{"formula": "β-Ga2O3", "sg": "C2/m, #12", "case": "complex formed by a Zr dopant on a Ga site and a missing O atom (Zr_{Ga}–v_{O}), Ga site with 6 O at avg. 2.00 Å and O site with 4 Ga at avg. 2.01 Å, spin moment 1 μB for charge +2 and 0 μB for charge +1, metastable state at charges +2 and +1", "xc": "HISS", "remark": "one charge is never the lowest (negative U); the pair isn't bound at some charges; from an extrapolated curve; such barriers missed their lab check, and real ones can be far lower", "electron capture barrier E_b (classical, CCD, initial charge state q = +2) [eV]": 0.24}